Computed values

Q: What does GGA-PBEsol give for the band of the N-H stretch of hydrogen-bonded NH bonded to two Si (one mode per cell) at the reacting site after the step N-HfCl(NH2)2* + NH3 → N-Hf(NH2)3* + HCl (earlier: HfCl4 binds at N-H and loses Cl as HCl, then NH3 replaces the grafted group's Cl with NH2, releasing HCl (twice)) on β-Si3N4(0001) with 6.0 NH2 and 6.0 NH per nm² (1.5 nm² cell) (remark: not checked against measurements; the product may have lower forms; rough, from few k-points)?
A: The in-plane IR intensity per cell (x + y) is 1700 km/mol.

Task: estimate the r2SCAN ΔSCF on r2SCAN+rVV10 geometries result for a Cl atom (bonded to Hf; one of 4 alike) of intact adsorbed HfCl4 on α-cristobalite SiO2(101) with 4.9 NH2 per nm² (coverage 0.61 per nm²) (remark: its lab check passed, but had no case like this; one of several forms of this termination; the surface is metastable, as it has a lower form).
Answer: Cl 2p3/2 core-level binding energy (CLBE, from the surface's pre-adsorption vacuum level, aligned to one measured peak) 203.07 eV

Task: estimate the r2SCAN with half a core hole result for an O atom (neighbours Zn at 2.05 Å (which has 4 O), In at 2.08 Å (4 O), In at 2.10 Å (6 O), In at 2.17 Å (5 O); 2.25 Å from the defect) at an O vacancy (charge +2; the missing O was bonded to 1 In and 3 Zn; nearest metals Zn at 1.9 Å, Zn at 2.4 Å, Zn at 2.4 Å, In at 2.6 Å and Zn at 3.1 Å) in amorphous phase of In-Ga-Zn-O with 2:1:2 cation stoichiometry (spectral broadening 1 eV, measured ZnO peak used as the energy calibration standard) (remark: not checked against measurements; a learned potential made the glass).
Answer: O K-edge absorption cross section at the 1st of 2 peaks 1.06 Mb and O K-edge XANES peak height (absolute cross section, 2nd of 2 peaks) 0.84 Mb

Task: estimate the r2SCAN meta-GGA result for a defect pair of antisite Si on the C sublattice and the H interstitial in 4H-silicon carbide (No. 186) (lowest-energy structure taken separately for each charge) (remark: not checked against measurements).
Answer: (+/-) CTL above the VBM 1.45 eV, pressure coefficient of the energy separation from the VBM up to the (+1/-1) level 7 meV/GPa and pressure coefficient of the (+1/-1) transition level relative to the conduction band, as depth below the CBM -5 meV/GPa